Calculations on an O atom (bonded to 1 In, 1 Ga and 1 Zn; 3.30 Å from the defect) at an O vacancy holding one H (charge -1; as H on metal; the missing O was bonded to 3 In; nearest metals In at 2.0 Å, In at 2.2 Å, In at 2.3 Å, Ga at 3.2 Å and Zn at 3.6 Å) in amorphous InGaZnO4 of low density (4.75 g/cm³) with r2SCAN (remark: such values missed their lab check; a learned potential made the glass; it may ionize in a larger cell; metals trap two of the electrons, and in HSE06 such forms are almost never as stable as charge +1) yield a ¹⁷O NMR quadrupolar coupling parameter C_Q of 3.94 MHz and an electric field gradient asymmetry parameter of 0.73.